Computed values

amorphous InGaZnO4 with a low mass density of 4.75 g cm⁻³, O atom (neighbours Ga at 1.83 Å (which has 3 O), Zn at 1.99 Å (3 O), In at 2.13 Å (5 O); 2.75 Å from the defect) at an O vacancy holding one H (charge -1; as H on metal; the missing O was bonded to 1 In, 2 Ga and 1 Zn; nearest metals Ga at 1.9 Å, Ga at 2.2 Å, In at 2.3 Å, Ga at 2.9 Å and Zn at 3.0 Å) / r²SCAN (remark: such values missed their lab check; a learned potential made the glass; metals trap two of the electrons, and in HSE06 such forms are almost never as stable as charge +1) / ¹⁷O quadrupole coupling C_Q (eQV_zz/h): 4.50 MHz / ηQ: 0.19
a-Si3N4 with 4.3 NH2 sites and 4.3 NH sites per nm² of surface, O atom (in C2F3O2; bonded to C) of reacted CF3COOH (split into C2F3O2 (on Si) and H (on N)), surface coverage 0.86 nm⁻² / r2SCAN on r2SCAN+rVV10 geometries (remark: one small patch, and a learned potential made the glass; the surface is metastable, as it has a lower form; other products may be lower) / ground-state q_Bader(O): -1.17 e
isolated neutral He–Ag atom pair, pair energy minus the sum of the isolated-atom energies, lowest state found / scalar-relativistic LDA (remark: not checked against measurements) / energy relative to the separated atoms at R = 0.7 Å: 69.73 eV / energy relative to the separated atoms at R = 0.8 Å: 42.80 eV / energy relative to the separated atoms at R = 0.9 Å: 26.59 eV / energy relative to the separated atoms at R = 1 Å: 16.55 eV / energy relative to the separated atoms at R = 1.1 Å: 10.30 eV / energy relative to the separated atoms at R = 1.2 Å: 6.429 eV
monoclinic hafnium oxide (space group P2_1/c), C atom occupying an O lattice site, charge +3, spin 1/2, on the O site with 3 Hf at a mean 2.08 Å, about C1 symmetry, nucleus: Hf with 6 O at 2.06 to 2.19 Å and 1 C at 2.31 Å, 2.31 Å from the atom with the most spin / HSE / site spin magnetisation (Voronoi-cell integration): 0.092 electrons / Ns↑ − Ns↓ in the atom's PAW sphere: 0.001 electrons / PAW-sphere p spin population of the atom: 0.006 electrons / d-orbital spin population in the atom's PAW sphere: 0.077 electrons
gas-phase reaction Al(N(CH3)2)2I → AlH(N(CH3)2)I + CH3NCH2 / transition-state theory on ωB97M(2)//PBE0-D3(BJ) with Lindemann falloff (remark: the same calculation in ωB97M-V missed its lab check on main-group rates) / common logarithm of the gas-phase rate coefficient in s⁻¹ at 300 °C, N2 pressure 100 Pa: -2.9
In-Ga-Zn oxide (amorphous, 2:1:1 metal atomic ratio), In atom (with a share of the trapped electrons; neighbours O at 2.09, 2.17, 2.18, 2.21 and 2.42 Å; nearest metal Ga at 2.80 Å; 2.01 Å from the defect) at an O vacancy (charge 0; the missing O was bonded to 2 In, 1 Ga and 1 Zn; nearest metals Ga at 1.7 Å, In at 2.0 Å, In at 2.2 Å, Zn at 2.2 Å and Zn at 3.1 Å) / r2SCAN ΔSCF (remark: not checked against measurements; a learned potential made the glass; it may ionize in a larger cell) / In 3d core-level shift (CLS) from the mean In binding energy in the pristine film: -0.60 eV
wurtzite CoO(0001) with 5.7 bridging OH per nm² (a model of native cobalt oxide), inhibitor layer of aniline (bound by aniline + OH* → C6H6N* + H2O), surface cell area 1.40 nm² / rev-vdW-DF2//r2SCAN+rVV10 (remark: r2SCAN+rVV10 missed its lab check on layers' densities and losses; this method nearly closes the oxide's gap) / ΔE per molecule added, θ = 0 → 0.7 nm⁻²: -0.12 eV / ΔE per molecule added, θ = 0.7 → 1.4 nm⁻²: -0.11 eV / ΔE per molecule added, θ = 1.4 → 2.1 nm⁻²: -0.11 eV / ΔE per molecule added, θ = 2.1 → 2.8 nm⁻²: -0.15 eV / ΔE per molecule added, θ = 2.8 → 3.6 nm⁻²: 0.06 eV / ΔE per molecule added, θ = 3.6 → 4.3 nm⁻²: 0.39 eV
dissociation of adsorbed Ni(CO) into adsorbed Ni and adsorbed CO on the Si-terminated NiSi2(111) surface / optB88-vdW//rev-vdW-DF2 (remark: this method puts whole depositions too far uphill) / reaction energy with each species adsorbed separately: 1.24 eV
Al(C2H5)3 on Cp-covered NiAl(110) (mixed Al/Ni termination, initially 1.8 Cp ligands per nm²), supercell area of 1.64 nm² / r2SCAN+rVV10//rev-vdW-DF2 (remark: the same calculation in rev-vdW-DF2 missed its lab check on clean surfaces) / binding energy to the surface (negative if bound): -1.34 eV
hydroxylated α-Al2O3 (0001) facet with bridge-bonded OH at a surface concentration of 15.3/nm², surface O atom (bonded to 2 Al, and to Si of the adsorbate; accepting an H bond from O; level with the adsorbate-free surface's top heavy atom) beside the adsorbed product of the step O-H* + Si2Cl6 → O-Si(SiCl3)Cl2* + HCl (SiCl3 = trichlorosilyl), surface coverage 0.73 nm⁻² / PBEsol ΔSCF on r2SCAN+rVV10 geometries (remark: its lab check passed, but had no case like this; the product may have lower forms) / binding energy Eb of the oxygen 1s level with respect to the vacuum level of the surface without adsorbates (calibrated to one measured line): 534.60 eV / O 1s core-level shift with respect to the substrate line: 0.26 eV
CH3C(CH2)NH2 adsorbed on Ni/Si-terminated NiSi(111) / detailed balance with unit sticking on r2SCAN+rVV10//rev-vdW-DF2 (remark: the same calculation in rev-vdW-DF2 missed its lab check on binding energies) / log₁₀ of the desorption rate coefficient in s⁻¹ at 200 °C: -8.5 / log₁₀ of the desorption rate coefficient in s⁻¹ at 300 °C: -3.6 / log₁₀ of the desorption rate coefficient in s⁻¹ at 400 °C: -0.2
HfSiO4 (space group I41/amd), P on Si's site, charge 0, spin 1/2, about C2 symmetry, nucleus: Hf with 8 O at 2.11 to 2.30 Å, 3.01 Å from the atom with the most spin, mean of 2 alike / HSE (remark: this charge is never the stable one; the isotropic part lacks core polarization) / isotropic component of the ¹⁷⁷Hf hyperfine tensor: -3.48 MHz / axial part (A∥ − A_iso)/2 of the ¹⁷⁷Hf hyperfine tensor: 0.45 MHz
2-atom Sn cluster on TiN(111) capped by 1 ML NH occupying the N sites of the following layer, putative global minimum, unreacted with the surface / GGA-PBEsol (remark: the same calculation in r2SCAN+rVV10 missed its lab check; the program warned about an electronic state; an idealized termination) / per-atom atomization energy of the supported cluster, to free atoms and the bare surface: 2.57 eV
second transition state for Ga–Sb bond cleavage in GaCl2(H2O)-SbH2 (GaSb cluster model) by HF in aqueous solution, 3 further explicit waters, etchant at 1 mol/L, a path on which the metal first binds the new group; at this point: H transfer / B3LYP-D4/C-PCM / length of the Ga–Sb bond to the leaving group: 2.620 angstrom / imaginary-mode frequency νi (magnitude): 502 cm-1
the gas-phase reaction [BiF3]2 → 2 BiF3 / a collision-limit estimate on r2SCAN-D4//PBE0-D3(BJ) (remark: not checked against measurements) / upper bound on log10(k∞/s⁻¹) at 200 °C: 9.0 / upper bound on log10(k∞/s⁻¹) at 300 °C: 10.5 / upper bound on log10(k∞/s⁻¹) at 400 °C: 11.6
hexagonal TaN (tantalum nitride) (space group P-6m2), W hopping between interstitial positions / RPBE on r2SCAN geometries (remark: not checked against measurements) / in-plane migration barrier, (001) plane: 1.87 eV / upper bound on the migration barrier for three-dimensional diffusion: 2.85 eV / E_sol of W at the highest saddle point (μ_W = E_bulk): 15.37 eV
In-Ga-Zn oxide (amorphous, 2:2:1 metal atomic ratio), Zn atom (bonded to 5 O at 1.93 to 2.30 Å), sample 8, generated by quenching, no defect introduced / r2SCAN with semicore states (remark: such values missed their lab check; a learned potential made the glass) / ⁶⁷Zn NQCC (C_Q): -26.8 MHz
B2 RuSc / r²SCAN (remark: not checked against measurements) / dimensionless electron–phonon coupling λel-ph: 0.378 / transport electron-phonon coupling constant λtr: 0.348 / logarithmic mean phonon energy, ω_log: 18.0 meV
isolated neutral Ru–Hg atom pair, pair energy minus the sum of the isolated-atom energies, lowest state found / scalar-relativistic Hartree-Fock (remark: not checked against measurements) / energy relative to the separated atoms at R = 1.5 Å: 38.52 eV / energy relative to the separated atoms at R = 1.6 Å: 27.11 eV / energy relative to the separated atoms at R = 1.8 Å: 12.68 eV / energy relative to the separated atoms at R = 2 Å: 5.846 eV / energy relative to the separated atoms at R = 2.2 Å: 2.628 eV / energy relative to the separated atoms at R = 2.4 Å: 1.148 eV
InP (indium phosphide) (space group F-43m), ordered alloy with Ga substituting for 1 of 8 In atoms, In7GaP8 (F-43m), uncharged cell, pure shear stress on (111) along [11-2], other stresses zero / r²SCAN / true stress in shear at 42% strain: 4.91 GPa
Co interstitial in a-TiO2, net charge +2, Fermi energy at midgap, cell average over ground-state sites / PBEsol on r2SCAN geometries (remark: not checked against measurements; a learned potential made the glass) / solution energy referenced to bulk Co: -0.52 eV / solution energy referenced to the isolated Co atom: -6.34 eV
bare Ru(0001) surface, reaction MoCl5 → MoCl4* + Cl* at a full inhibitor layer of 3-hexyne (bound by hexyne → C6H9* + ½ H2; 3.2 per nm²), less one molecule per cell,, surface cell area 1.57 nm² / rev-vdW-DF2//r2SCAN+rVV10 (remark: not checked against measurements; an unconfirmed saddle) / ETS relative to the separated reactants: -1.65 eV / change in transition-state energy on inhibition, inhibited minus uninhibited, most favourable site on each surface: 3.43 eV
amorphous SiO2 with 4.1 OH per nm², O atom (in a molecule with no bond to the surface; bonded to H and O; donating an H bond to O; one of 2 alike) of intact adsorbed H2O2, coverage 0.69 per nm² / r2SCAN ΔSCF on r2SCAN+rVV10 geometries (remark: not checked against measurements; one small patch, and a learned potential made the glass; the surface is metastable, as it has a lower form) / initial-state part of the O 1s shift (relative to O bonded to H and O in gaseous H2O2): 0.45 eV
amorphous In-Ga-Zn oxide (In:Ga:Zn = 1:1:2), Ga atom (bonded to 5 O at 1.86 to 2.00 Å), defect-free, quenched sample 3 / LAK on r2SCAN geometries (remark: such values missed their lab check; a learned potential made the glass; the sign means little, as η is near 1) / ⁷¹Ga quadrupolar coupling constant C_Q: -17.8 MHz
gas-phase dissociative ionization e⁻ + SiCpCl3 → SiCpCl2⁺ + Cl + 2 e⁻ / r2SCAN-D4//ωB97X-D3(BJ) (remark: not checked against measurements) / Eth (thermochemical, 0 K): 11.08 eV
H-covered GaN(0001)-2×2 with N adatoms, reaction CH3(g) + H* → CH4(g) (abstraction by a radical) at a surface N adatom, 1.05 nm² cell / r2SCAN+rVV10 (remark: not checked against measurements) / energy of reaction between isolated reactants and isolated products: 0.17 eV / E(adsorbed products) − E(separated reactants), before desorption: 0.08 eV / desorption energy of the gas-phase product: 0.08 eV
Ce-doped polar orthorhombic Hf0.5Zr0.5O2 (Pca2₁) with Ce on 12.5% of cation sites, zero external stress, one special quasi-random Hf14Zr14Ce4O64 cell, domain-wall-free switching with interchange of the spacer and polar layers / r²SCAN (remark: not checked against measurements; another path to the same state is lower) / ferroelectric switching barrier: 59.3 meV per formula unit
reaction Mo(CH2CHCH2)Cp(CO)2* → MoCp(CO)2* + CH2CHCH2* on Mo(110) / optB88-vdW//rev-vdW-DF2 (remark: this method puts whole depositions too far uphill) / reaction energy with each species adsorbed separately: -1.33 eV
I atom loss from gaseous CHF2I to form CHF2 / PBE0-D3(BJ)//ωB97X-D3(BJ) (remark: not checked against measurements) / D_0: 2.20 eV
a-WO3 with 4.1 OH/nm² (W native oxide model), reaction Ru(tmm)(CO)3 → Ru(tmm)(CO)2* + CO (Ru(tmm)(CO)3 = tricarbonyl(trimethylenemethane)ruthenium) at a full inhibitor layer of acetic acid (bound by AcOH + OH* → C2H3O2* + H2O; 3.4 per nm²), in-plane cell area 1.46 nm², pressure of the gas 10 Pa / transition-state theory on HSE06-D3(BJ)//r2SCAN+rVV10 (remark: not checked against measurements; from a constrained structure, not a true saddle; one patch of a glass that a learned potential made; with estimated vibrations) / lg(r_net / s⁻¹) per site, competing pathways excluded, T = 150 °C: -12.4 / lg(r_net / s⁻¹) per site, competing pathways excluded, T = 250 °C: -10.2 / lg(r_net / s⁻¹) per site, competing pathways excluded, T = 350 °C: -8.6
transformation of H2O plus Si(OH)(CH2SiH3)3 into SiH3(CH3) plus Si(OH)2(CH2SiH3)2 under aqueous conditions, pure water as a continuum only, non-dissociated solutes at 1 mol/L / ωB97M-V/C-PCM//B3LYP-D4 (remark: checked against only a few measurements) / free energy of reaction ΔGr (T = 25 °C): -104.8 kJ/mol
molybdenum at the Σ9 (221)[1-10] symmetric tilt grain boundary in fcc copper, area per solute atom of 0.77 nm² / GGA-PBEsol (remark: only its sign in r2SCAN was checked against measurements) / Rice-Wang embrittlement energy per solute atom, signed negative for embrittlers and positive for cohesion enhancers, solute at its lowest-energy site on either fracture surface: 0.02 eV